{"compound": "Au5Sn", "space_group": "R32", "system": "Mn substituting for Au (next to 9 Au and 3 Sn), 1 in 20", "method": "r2SCAN meta-GGA", "near-E_F spin polarization [%]": -10.70, "maximum atom-resolved spin moment [μ_B]": 4.438}
{"compound": "(100)-oriented CaMnSb₂ surface", "space_group": "P4/nmm, No. 129", "system": "film thickness 4.3 Å", "method": "GGA-PBEsol", "remark": "not the ground state; doubtful", "near-E_F spin polarization [%]": -5.99}
{"compound": "Cu2ZnSnO4", "space_group": "Pmm2", "system": "Mg substituting for Cu (site 1 of 2), 1 in 8", "method": "r²SCAN+D3(BJ)-ATM", "near-E_F spin polarization [%]": 6.03, "total spin moment m_s of the cell [μ_B]": 2.767, "maximum atom-resolved spin moment [μ_B]": 0.631}
{"compound": "TaMn₄Zn", "space_group": "F4̄3m, No. 216", "system": "Zn_Ta⁰, 24-atom supercell", "method": "GGA-PBEsol", "near-E_F spin polarization [%]": 13.46}
{"compound": "WMoPt4", "system": "(110) film, about 8 Å thick, with Fe for the outermost Mo", "method": "r2SCAN meta-GGA", "near-E_F spin polarization [%]": -7.09, "maximum atom-resolved spin moment [μ_B]": 3.481}
{"compound": "(101̄1)-oriented FeRh₄Si₂ surface", "space_group": "R3̄m, No. 166", "system": "film thickness 3.5 Å", "method": "HSE06 hybrid DFT", "remark": "doubtful", "near-E_F spin polarization [%]": -9.68}
{"compound": "Fe5Pt4Ni", "space_group": "Pmmm", "system": "(110) surface, 4.3 Å film", "method": "HSE06 hybrid DFT", "remark": "doubtful", "near-E_F spin polarization [%]": -9.14}
{"compound": "cubic Laves phase Mg₂Th", "system": "Er_Th, 1 out of 8", "method": "GGA-PBEsol", "near-E_F spin polarization [%]": -16.72, "total spin moment m_s of the cell [μ_B]": 2.419, "maximum atom-resolved spin moment [μ_B]": 2.463}